DFT results

PBEsol ΔSCF on HSE06 geometries run on Al2O3/GaN(0001) interface, O atom (bonded to 3 Al at 1.81 to 1.97 Å; 1.6 Å from the defect's centre; 3.4 Å into the amorphous Al2O3 from the interface at the N face (000-1) of GaN) at interstitial H (charge +1; 2.1 Å into the amorphous Al2O3 from the interface at the N face (000-1) of GaN) in a stack (remark: atoms' shifts narrowly missed their lab check; one small model of the interface; the glass has partly ordered; includes a wider rearrangement of the stack) finished: defect-induced shift in the O 1s binding energy of the same atom = 1.07 eV, O 1s ΔBE, initial-state part (with defect minus without, same atom) = 1.34 eV, core-hole screening contribution to the O 1s shift with respect to the same atom in the absence of the defect = -0.27 eV
r2SCAN ΔSCF on HSE06 geometries run on SiO2 film on the Si(001) substrate, O atom (bonded to 2 Si at 1.62 Å with an angle of 132°; 3.2 Å from the defect's centre; 3.0 Å into the amorphous SiO2 from the interface) at a Si dangling bond (backed by three Si, a model of the Pb1 centre) with added CH3 (charge 0; 0.5 Å into the amorphous SiO2 from the interface) in a stack (remark: atoms' shifts narrowly missed their lab check; one small model of the interface) finished: defect-induced shift in the O 1s binding energy of the same atom = -0.02 eV
PBEsol ΔSCF on r2SCAN+rVV10 geometries run on amorphous InGaZnO4 bearing 6.9 OH groups per square nanometer, O atom (in C3H10NOSn; bonded to H and Sn, and to Ga of the surface) of the adsorbed product of the step O-SnMe(NMe2)2* + H2O → O-SnMe(NMe2)(OH)* + HNMe2 (earlier: SnMe(NMe2)3 binds at O-H and loses NMe2 as HNMe2), coverage 0.86 per nm² (remark: not checked against measurements; one small patch, and a learned potential made the glass; the surface is metastable, as it has a lower form; the product may have lower forms) finished: O 1s core-level shift with respect to O bound to 2 H atoms in gaseous H2O = -3.56 eV
r2SCAN ΔSCF on HSE06 geometries run on amorphous HfO2 on amorphous InGaZn4O7, O atom (bonded to 1 Ga at 1.80 Å and 2 Zn at 1.91 to 2.00 Å; 0.8 Å from the defect's centre; 2.6 Å into the amorphous InGaZn4O7 from the interface) at an O vacancy (charge +2; 2.0 Å into the amorphous InGaZn4O7 from the interface) in a stack (remark: atoms' shifts narrowly missed their lab check; one small model of the interface; includes a wider rearrangement of the stack; atoms move off their sites) finished: O 1s BE shift (reference: mean peak position inside the amorphous InGaZn4O7, defect absent) = 0.68 eV